Calculated properties

When the cleavage of the Al–Sb bond by HBr in water for the AlCl2(H2O)-SbH2 cluster model of AlSb (3 additional explicit water molecules, 1 M preassociated etchant, direct pathway without adduct formation) is calculated with PBE0-D3(BJ)/SMD//B3LYP-D4 (remark: this method missed its lab check; the change with temperature is unreliable; the metal has fewer neighbors than in many solids, so may react far more easily than its film; the metal may hold too few waters; ωB97M-V's barriers on metals are below measured ones), the log₁₀(k$_{TST}$/s⁻¹) per bond (80 °C, [preassociated etchant] = 1 M) is 5.5.
When hydrolysis of the Si–O bond in the SiO$_2$ cluster model SiF$_3$-OSi(OH)$_3$ by H2O in aqueous solution (no further explicit waters, etchant at 1 mol/L, associative path) is calculated with LC-ωPBE-D3(BJ)/SMD//B3LYP-D4 (remark: this method missed its lab check; the change with temperature is unreliable), the log10 of the Eyring rate constant per bond (s⁻¹) in pure water at 80 °C is -4.7 and the log10 of the Eyring rate constant per bond (s⁻¹) in pure water at 160 °C is -2.3.
We ran DLPNO-CCSD(T)/CBS//B3LYP-D4 plus ωB97M-V/SMD solvation on Si-H cleavage by HF$_2$⁻(aq) in SiH$_2$(OH)-H (3 further explicit waters, etchant at 1 mol/L, associative path) (remark: this method missed its lab check; the change with temperature is unreliable) and found that its log10 of the Eyring rate constant per bond (s⁻¹) at 80 °C and 1 M etchant is 2.7.
When the aqueous cleavage of the Ga-O bond of Ga(OH)2(H2O)-OZn(OH)(H2O)2 (a cluster model of an oxide of In, Ga, Zn or Sn, such as IGZO or ITO) by OH⁻ (3 further explicit waters, etchant at 1 mol/L, hydrolysis) is calculated with LC-ωPBE-D3(BJ)/SMD//B3LYP-D4 (remark: this method missed its lab check; the change with temperature is unreliable; the metal has fewer neighbors than in many solids, so may react far more easily than its film; the metal may hold too few waters; ωB97M-V's barriers on metals are below measured ones; forms with a further bridge, which can be much lower, were left out), the log10 of the Eyring rate constant per bond (s⁻¹) at 80 °C and 1 M etchant is 8.6.
We ran PBE0-D3(BJ)/SMD//B3LYP-D4 on the aqueous-phase oxidation of Si(OH)$_3$-GeH$_3$ (a cluster representing SiGe) at the Si-Ge bond by the ClO⁻ ion (3 further explicit waters, etchant at 1 mol/L, one-step oxidation) (remark: this method missed its lab check; the change with temperature is unreliable; only the oxidant's O transfer was searched, and its Cl transfer may be much faster; ωB97M-V's barriers for Ge and SiGe are far above those from measured etch rates) and found that its log10 of the Eyring rate constant per bond (s⁻¹) at 80 °C and 1 M etchant is 4.9.
We ran ωB97M-V/C-PCM//B3LYP-D4 on Si-Ge bond breaking by H2O, with assistance from NH$_3$, in the water-solvated Si(GeH$_3$)$_3$-GeH$_3$ cluster model of SiGe (3 further explicit waters, etchant at 1 mol/L, associative path) (remark: this method missed its lab check; the change with temperature is unreliable; ωB97M-V's barriers for Ge and SiGe are far above those from measured etch rates) and found that its log10 of the Eyring rate constant per bond (s⁻¹) at 80 °C and 1 M etchant is -2.0.
We ran r²SCAN-D4/SMD//B3LYP-D4 on Si–N bond rupture upon HF attack on the silicon nitride model compound Si(NH$_2$)$_2$(OH)-NHSiH$_3$ in aqueous media (4 further explicit waters, etchant at 1 mol/L, associative path) (remark: this method missed its lab check; the change with temperature is unreliable; probably overstates the barrier, as another protonated group would leave first; ωB97M-V's Si-N barriers are far below those from measured etch rates) and found that its log10 of the Eyring rate constant per bond (s⁻¹) at 80 °C and 1 M etchant is 6.1.
We ran PBE0-D3(BJ)/SMD//B3LYP-D4 on wet etching of the Si-O bond of Si(OH)$_3$-OAl(OH)$_3$⁻ by OH⁻ (cluster model of a silicate of Al) (3 further explicit waters, etchant at 1 mol/L, associative path) (remark: this method missed its lab check; the change with temperature is unreliable; continuum solvation is poor at so high a charge; the metal has fewer neighbors than in many solids, so may react far more easily than its film; the metal may hold too few waters; forms with a further bridge, which can be much lower, were left out) and found that its log10 of the Eyring rate constant per bond (s⁻¹) at 80 °C and 1 M etchant is -0.2.
We ran r²SCAN-D4/SMD//B3LYP-D4 on aqueous HF$_2$⁻ cleavage of the Si-Sb bond of the SiF$_3$-SbH$_2$ cluster, a model of antimony-doped silicon (3 further explicit waters, etchant at 1 mol/L, associative path) (remark: this method missed its lab check; the change with temperature is unreliable) and found that its log10 of the Eyring rate constant per bond (s⁻¹) at 80 °C and 1 M etchant is 7.5.
We ran PBE0-D3(BJ)/SMD//B3LYP-D4 on aqueous Ge-O scission with HF$_2$⁻ as the etching species (GeH(SiH$_3$)$_2$-OH cluster for SiGe) (3 further explicit waters, etchant at 1 mol/L, associative path) (remark: this method missed its lab check; the change with temperature is unreliable) and found that its log10 of the Eyring rate constant per bond (s⁻¹) at 80 °C and 1 M etchant is 4.3.
When the cleavage of the Si–O bond by aqueous F⁻ in the Si(OSiH$_3$)$_2$F-OSiH$_3$ cluster model of SiO$_2$ (3 further explicit waters, etchant at 1 mol/L, associative path) is calculated with r²SCAN-D4/SMD//B3LYP-D4 (remark: this method missed its lab check; rough, as its top isn't a saddle), the log10 of the Eyring rate constant per bond (s⁻¹) at 25 °C and 1 M etchant is 1.5.
When the wet-etch step in which F⁻ breaks the Si-N bond of SiF$_2$-NH in ring SiF$_2$NH(SiH$_2$NH), a cluster representing silicon nitride, in water (3 further explicit waters, etchant at 1 mol/L, associative path) is calculated with PBE0-D3(BJ)/SMD//B3LYP-D4 (remark: this method missed its lab check; the change with temperature is unreliable; ωB97M-V's Si-N barriers are far below those from measured etch rates), the log10 of the Eyring rate constant per bond (s⁻¹) at 80 °C and 1 M etchant is 6.4.
We ran ωB97M-V/C-PCM//B3LYP-D4 on the aqueous cleavage of the Si-H bond of Si-H at a corner of a ten-atom cage cut from silicon and capped with H, as on a (111) face (a cluster model of silicon) by HF with H3O⁺ (3 further explicit waters, etchant at 1 mol/L, its parts already together, direct path with no adduct) (remark: this method missed its lab check; the change with temperature is unreliable) and found that its log₁₀(k$_{TST}$/s⁻¹) per bond (80 °C, [preassociated etchant] = 1 M) is -12.3.
We ran PBE0-D3(BJ)/SMD//B3LYP-D4 on the cleavage of the Ga–O bond by aqueous F⁻ in the Ga(OH)$_2$(H$_2$O)-OGa(OH)$_2$(H$_2$O) cluster model of Ga$_2$O$_3$ (3 further explicit waters, etchant at 1 mol/L, a path on which the metal first binds the new group) (remark: this method missed its lab check; the metal has fewer neighbors than in many solids, so may react far more easily than its film; the metal may hold too few waters; ωB97M-V's barriers on metals are below measured ones; forms with a further bridge, which can be much lower, were left out) and found that its log10 of the Eyring rate constant per bond (s⁻¹) at 25 °C and 1 M etchant is 7.2.
We ran LC-ωPBE-D3(BJ)/SMD//B3LYP-D4 on H$_2$F$_3$⁻-mediated Si–N bond breaking in the Si(NHSiH$_3$)F$_2$-NHSiH$_3$ cluster model of silicon nitride in water (3 further explicit waters, etchant at 1 mol/L, associative path) (remark: this method missed its lab check; the change with temperature is unreliable; rough, as its top isn't a saddle; ωB97M-V's Si-N barriers are far below those from measured etch rates) and found that its log10 of the Eyring rate constant per bond (s⁻¹) at 80 °C and 1 M etchant is 3.6.
When the aqueous cleavage of the Al-O bond of Al(OH)2(H2O)-OSi(OH)3 (a cluster model of a silicate of Al) by HF (3 further explicit waters, etchant at 1 mol/L, a path on which the metal first binds the new group) is calculated with ωB97M-V/C-PCM//B3LYP-D4 (remark: this method missed its lab check; the change with temperature is unreliable; the metal has fewer neighbors than in many solids, so may react far more easily than its film; the metal may hold too few waters; ωB97M-V's barriers on metals are below measured ones; forms with a further bridge, which can be much lower, were left out), the log10 of the Eyring rate constant per bond (s⁻¹) at 80 °C and 1 M etchant is 5.6.
We ran LC-ωPBE-D3(BJ)/SMD//B3LYP-D4 on the aqueous cleavage of the Si-Br bond of Si(SiH3)3-Br (a cluster model of silicon after a halogen's etch) by water (no further explicit waters, etchant at 1 mol/L, direct path with no adduct) (remark: this method missed its lab check; the change with temperature is unreliable; rough, as its top isn't a saddle) and found that its log10 of the Eyring rate constant per bond (s⁻¹) in pure water at 80 °C is -4.5 and its log10 of the Eyring rate constant per bond (s⁻¹) in pure water at 160 °C is -2.0.
When the aqueous cleavage of the Si-N bond of SiF3-NHSiH3 (a cluster model of silicon nitride) by water (no further explicit waters, etchant at 1 mol/L, associative path) is calculated with r²SCAN-D4/SMD//B3LYP-D4 (remark: this method missed its lab check; the change with temperature is unreliable; ωB97M-V's Si-N barriers are far below those from measured etch rates), the log10 of the Eyring rate constant per bond (s⁻¹) in pure water at 80 °C is -1.7 and the log10 of the Eyring rate constant per bond (s⁻¹) in pure water at 160 °C is 0.1.
We ran r²SCAN-D4/SMD//B3LYP-D4 on the aqueous cleavage of the Si-N bond of Si(SiH3)2(NH2)-NHSiH3 (a cluster model of silicon-rich nitride) by OH⁻ (3 further explicit waters, etchant at 1 mol/L, associative path) (remark: this method missed its lab check; the change with temperature is unreliable; ωB97M-V's Si-N barriers are far below those from measured etch rates) and found that its log10 of the Eyring rate constant per bond (s⁻¹) at 80 °C and 1 M etchant is 4.2.
We ran PBE0-D3(BJ)/SMD//B3LYP-D4 on the aqueous cleavage of the Si-N bond of Si(NH2)3-NH2 (a cluster model of silicon nitride) by HF2⁻ (2 further explicit waters, etchant at 1 mol/L, associative path) (remark: this method missed its lab check; the change with temperature is unreliable; ωB97M-V's Si-N barriers are far below those from measured etch rates) and found that its log10 of the Eyring rate constant per bond (s⁻¹) at 80 °C and 1 M etchant is 4.6.
When the reaction in which the F⁻ anion, accompanied by the NH$_4$⁺ cation, splits the Si–C bond of Si(OSiH$_3$)$_2$(OH)–CH$_3$ (a cluster model of a low-dielectric-constant organosilicate) in water (3 further explicit waters, etchant at 1 mol/L, its parts already together, direct path with no adduct) is calculated with r²SCAN-D4/SMD//B3LYP-D4 (remark: this method missed its lab check; the change with temperature is unreliable), the log₁₀(k$_{TST}$/s⁻¹) per bond (80 °C, [preassociated etchant] = 1 M) is -13.0.
When the aqueous cleavage of the Ga-O bond of Ga(OH)2(H2O)-OSn(OH)3 (a cluster model of an oxide of In, Ga, Zn or Sn, such as IGZO or ITO) by HF with H3O⁺ (3 further explicit waters, etchant at 1 mol/L, its parts already together, a path on which the metal first binds the new group) is calculated with r²SCAN-D4/SMD//B3LYP-D4 (remark: this method missed its lab check; the change with temperature is unreliable; the metal has fewer neighbors than in many solids, so may react far more easily than its film; the metal may hold too few waters; ωB97M-V's barriers on metals are below measured ones; forms with a further bridge, which can be much lower, were left out), the log₁₀(k$_{TST}$/s⁻¹) per bond (80 °C, [preassociated etchant] = 1 M) is 5.5.
We ran PBE0-D3(BJ)/SMD//B3LYP-D4 on the aqueous cleavage of the Si-O bond of Si(OH)-O at a bridgehead of the cage Si(OSiH2O)3SiH (a cluster model of SiO2) by water (helped by H3PO4) (3 further explicit waters, etchant at 1 mol/L, associative path) (remark: this method missed its lab check; the change with temperature is unreliable) and found that its log10 of the Eyring rate constant per bond (s⁻¹) at 80 °C and 1 M etchant is -1.5 and its log10 of the Eyring rate constant per bond (s⁻¹) at 160 °C and 1 M etchant is -1.2.
When aqueous Ga-O scission with H$_2$O$_2$ as the etching species (no O-O cleavage, GaF$_2$(H$_2$O)-OGa(OH)$_2$(H$_2$O) cluster for Ga$_2$O$_3$) (3 further explicit waters, etchant at 1 mol/L, a path on which the metal first binds the new group) is calculated with LC-ωPBE-D3(BJ)/SMD//B3LYP-D4 (remark: this method missed its lab check; the metal has fewer neighbors than in many solids, so may react far more easily than its film; the metal may hold too few waters; ωB97M-V's barriers on metals are below measured ones; forms with a further bridge, which can be much lower, were left out), the log10 of the Eyring rate constant per bond (s⁻¹) at 25 °C and 1 M etchant is 4.5.